Calculated properties

According to r2SCAN, γ-Nb4N3 has a phonon cutoff energy of 75 meV. At the PBEsol level, Ni5Ge3 [C2/c] shows a phonon cutoff energy of 40 meV. According to r2SCAN, CaAu2 [Imma] has a phonon cutoff energy of 26 meV. At the r2SCAN level, Ho3Rh9Sn3Si2 [P-62m] shows a phonon cutoff energy of 55 meV. At the r2SCAN level, MoAl12 [#204] shows a phonon cutoff energy of 47 meV. At the r2SCAN level, Pd15P2 [#148] shows a phonon cutoff energy of 50 meV. At the r2SCAN level, half-Heusler MgAuSn [#216] shows a phonon cutoff energy of 28 meV. At the r2SCAN level, BaCu2Sb2 [#129] shows a phonon cutoff energy of 20 meV. According to r2SCAN, MnP-type PtGe [Pnma] has a phonon cutoff energy of 31 meV. At the r2SCAN level, La2Rh2Au [#65] shows a phonon cutoff energy of 20 meV. At the r2SCAN level, Y4Pd3Cu [Pmm2] shows a phonon cutoff energy of 22 meV. According to r2SCAN, RhPd4Zn5 [#123] has a phonon cutoff energy of 30 meV. At the r2SCAN level, orthorhombic MoB shows a phonon cutoff energy of 91 meV. According to r2SCAN, Ca3Al2Ge2 [#71] has a phonon cutoff energy of 52 meV. At the r2SCAN level, Ti3SiO [Cmcm] shows a phonon cutoff energy of 66 meV. At the r2SCAN level, L12 TaIr3 shows a phonon cutoff energy of 27 meV. According to r2SCAN, MgNi3B2 [P6422] has a phonon cutoff energy of 90 meV. According to r2SCAN, Zr4Pd2N [#227] has a phonon cutoff energy of 58 meV. At the r2SCAN level, Zr6N5 [#12] shows a phonon cutoff energy of 67 meV. According to r2SCAN, Sm3Ga [#221] has a phonon cutoff energy of 19 meV. At the r2SCAN level, MAX-phase V2GaC shows a phonon cutoff energy of 89 meV. According to PBEsol on HSE06 bands, electrons in zinc-blende GaN [F-43m] has a phonon cutoff energy of 91 meV. At the r2SCAN level, ullmannite-type NiSbSe shows a phonon cutoff energy of 27 meV. According to r2SCAN, BaRu2Ge2 [#70] has a phonon cutoff energy of 40 meV.